DFT results

Q: What does AM05 give for monoclinic TaBiBa₂O₆ (remark: doubtful: it includes the strain energy of another functional's geometry)?
A: The heat of formation is -2.64 eV per atom.